DFT results

At the r2SCAN level, ordered Na0.5Li0.5Zn2Ta2F15 (No. 13) shows a V/N of 14.0 Å³/atom.

At the r2SCAN level, KPb2BiSe2S2 (No. 166) shows a V/N of 28.9 Å³/atom.